Simulation summary

With r2SCAN+rVV10, we obtain for SmNa2KI6 [R3] an ab-plane hole mass of 7.8 mₑ and a mh* along c of 3.0 mₑ.
With r2SCAN+U+rVV10 shifted to the HSE06 gap, we obtain for CrZnCsCl6 [P312] a direct absorption onset at α = 1 μm⁻¹ of 4.29 eV, a theoretical energy difference ΔE (absorption onset minus band gap) of 0.05 eV, a direct absorption onset at α = 10 μm⁻¹ of 4.49 eV, an absorption coefficient at 589 nm from direct transitions of 0.00 per μm and a photovoltaic efficiency limit of a 0.5 μm film from direct optical transitions of 0.0 %.
With r²SCAN, we obtain for InAu4Ag2 [I4/mmm] a Fermi-level density of states of 0.29 per eV per atom.
Calculations on hydrazinium pentazolate [P2_1/c] with r2SCAN+rVV10 yield an average Bader charge of N of -0.34 e and an average Bader charge of H of 0.48 e.